Calculated properties

Formula	Case	Theory	Remark	Result
a free-standing (001) film of 6 cation layers cut from brookite (Pbca) TiO2	indexed on a 9.2 × 5.4 × 5.1 Å cell, with 2 NH3 taken up on each face per 50 Å² cell	one-shot HSE06 on r2SCAN+rVV10 orbitals and geometries	this method missed its lab check; sensitive to the arrangement of H; the k-mesh can miss a band edge	ionisation energy (from the bulk band edge, mean of both faces) 6.85 eV
a free-standing (010) film of 6 cation layers cut from antipolar orthorhombic (Pbca) ZrO2	indexed on a 10.1 × 5.3 × 5.1 Å cell, in-plane lattice relaxed, with areas as cut, bare	one-shot HSE06 on r2SCAN+rVV10 orbitals and geometries	this method missed its lab check; the k-mesh can miss a band edge	ionisation energy (from the bulk band edge, mean of both faces) 9.70 eV
vacuum-separated HfO₂ (100) slab containing 6 cation planes and constructed from the antipolar orthorhombic structure (space group Pbca)	indexed in a 10.0 × 5.2 × 5.0 Å basis, double-sided NH₃ adsorption, 2 per side per 26 Å² cell	r2SCAN+rVV10	the same calculation in HSE06 missed its lab check; sensitive to the arrangement of H; the k-mesh can miss a band edge	ionisation energy (from the bulk band edge, mean of both faces) 5.40 eV
freestanding Hf₀.₅Zr₀.₅O₂ membrane with (111) faces and 5 cation layers, derived from the polar oIII polymorph (Pca2_1)	alternating hafnium and zirconium planes, polar direction c, 1 by 2 cell of area 91 Å² in which the positive face gains 1 OH⁻ and the negative face gains 1 H⁺	one-shot HSE06 on r2SCAN+rVV10 orbitals and geometries	this method missed its lab check; sensitive to the arrangement of H; the k-mesh can miss a band edge	ionisation energy (from the bulk band edge, polarization's positive face) 7.38 eV; ionisation energy (from the bulk band edge, polarization's negative face) 8.09 eV